Computed values

compound & space group & case & functional & remark & result \\
\hline
Ge3Se4 & C2/m & - & r²SCAN & - & ΔH_f -0.14 eV atom⁻¹ \\
C15 NbCo2 & Fd-3m & -3.6% uniaxial strain along [111], other dimensions held & HSE & - & mean density of states in a window of roughly ±0.2 eV centred on E_F 0.792 states/eV per atom \\
Ti3Mo5 intermetallic & P4/mmm, No. 123 & - & r²SCAN & - & average volume per atom 15.7 Å3/atom \\
W2Nb3Ni intermetallic & Pmmm, No. 47 & in the W2Mo3Ni lattice & HSE & - & theoretical bandgap 0.00 eV \\
Cd2MgWO6 & P21/c & - & AK13 & - & hole effective mass m_h* harmonically averaged over directions 4.014 m_e; median of the optical transition energies 6.138 eV \\
Zr3Pt intermetallic & Cmcm, No. 63 & - & PET-OMat-S (machine-learned potential) & without LO-TO splitting & highest-frequency Γ mode without LO–TO splitting 211 cm⁻¹ \\
WRuCu & I4mm & on the lattice of NbRuCu & GGA-PBEsol & - & mean density of states in a window of roughly ±0.2 eV centred on E_F 1.107 states/eV per atom; average Fermi velocity 1.974 10⁵ m/s; DOS spin polarization near E_F 1.81 %; elastic modulus C11 155.2 GPa; elastic modulus C12 255.2 GPa; elastic modulus C13 162.0 GPa \\
indium aluminum chloride (InAlCl6) & C2, No. 5 & +1% [100] uniaxial strain & rev-vdW-DF2 & - & median of the optical transition energies 8.880 eV; ΔE vs. the undeformed cell 0.201 meV per atom; applied uniaxial stress (σ > 0 for tension) 0.433 GPa \\